Computed values

Ba3Mn2S7 (I4/mmm); DFT (r2SCAN); rms displacement at 298 K (Ba, c): 0.101 Å; rms displacement at 298 K (Ba, perpendicular to c): 0.113 Å; rms displacement at 298 K (Mn, c): 0.103 Å; rms displacement at 298 K (Mn, perpendicular to c): 0.092 Å; rms displacement at 298 K (S, c): 0.120 Å; rms displacement at 298 K (S, perpendicular to c): 0.117 Å
MgBe2N2 (P-3m1), at 300 K; DFT (r2SCAN); lattice thermal conductivity (a): 47 W/(m K); lattice thermal conductivity (b): 47 W/(m K); lattice thermal conductivity (c): 27 W/(m K)